First-principles data

| Compound | Symmetry | Case | Method | Remark | Enthalpy of formation [eV/atom] | lab value |
|---|---|---|---|---|---|---|
| ordered Cd0.75Hg0.25Te | Cm, monoclinic | - | DFT (LDA) | doubtful: it includes the strain energy of another functional's geometry | -0.31 | - |
| Cd4Hg2Se5S | P3m1 | - | DFT-PBEsol | - | -0.45 | - |
| tetragonal Fe2As | P4/nmm | - | DFT-r2SCAN | doubtful: it includes the strain energy of another functional's geometry | 0.00 | - |
| BeZn5O6 | P31m, trigonal | - | MACE-MPA-0 (machine-learned potential) | - | -1.76 | - |
| VCr3B3C | Amm2, orthorhombic | - | DFT (LDA) | doubtful: it includes the strain energy of another functional's geometry | -0.50 | - |
| Hf3ZrSe7Te | Cm, monoclinic | two-dimensional crystal, 1-layer slab | MACE-MPA-0 (machine-learned potential) | doubtful: it includes the strain energy of another functional's geometry | -1.29 | - |
| Pb2HfTiO6 | Pmm2, orthorhombic | - | vdW-DF-cx | doubtful: it includes the strain energy of another functional's geometry | -2.66 | - |
| C11b NbSi2 | I4/mmm | - | PW91 | - | -0.40 | NbSi2 (P6222): formation enthalpy -138.2 kJ/mol |